Computed values

PBEsol on HSE06 geometries gives a B(Ga)-Gaᵢ pair in α-gallium nitride (charge 0, spin 1/2, about Cs symmetry, nucleus: N with 4 Ga at 1.94 to 1.95 Å, 3.74 Å from the atom with the most spin, mean of 2 alike) an a_iso(¹⁴N) of 10.4 MHz, a dipolar hyperfine coupling T of ¹⁴N (A∥ = A_iso + 2T) of 1.33 MHz, a ¹⁴N NQCC of 0.43 MHz and an integrated spin magnetization in the atom's Voronoi volume of 0.029 electrons. PBEsol on HSE06 geometries gives a Si(B)-V(B) pair in boron nitride (space group F4̄3m, no. 216) (charge 0, spin 1, about Cs symmetry, nucleus: N with 3 B at 1.52 to 1.53 Å, with the most spin) an a_iso(¹⁴N) of 18.6 MHz, a dipolar hyperfine coupling T of ¹⁴N (A∥ = A_iso + 2T) of 15.2 MHz, a ¹⁴N NQCC of 1.81 MHz and an integrated spin magnetization in the atom's Voronoi volume of 0.577 electrons. PBEsol on HSE06 geometries predicts that a C(N)-Sc(Al) pair in wurtzite aluminum nitride (space group P6₃mc, no. 186) (charge 0, spin 1/2, about C3v symmetry, nucleus: N with 4 Al at 1.90 to 1.93 Å, 5.13 Å from the atom with the most spin) has an a_iso(¹⁴N) of 0.29 MHz, a dipolar hyperfine coupling T of ¹⁴N (A∥ = A_iso + 2T) of 0.27 MHz, a ¹⁴N NQCC of 0.30 MHz and an integrated spin magnetization in the atom's Voronoi volume of 0.004 electrons.